* monoclinic Ni7FeTa16O48 (C2/m): r2SCAN+U volume 11.4 Å3/atom
* monoclinic Ra3La4O9 (Cc): r2SCAN mass per unit volume 7.68 g/cm³, decomposition energy (negative if stable) 64 meV/atom, atomization energy per atom 6.06 eV atom⁻¹
* triclinic BeFe8Ga7Te8O48 (P1): HSE06 formation enthalpy -1.38 eV atom⁻¹
* hexagonal Ti2CdN (P6_3/mmc): r2SCAN magnetic moment 0.00 Bohr magnetons per atom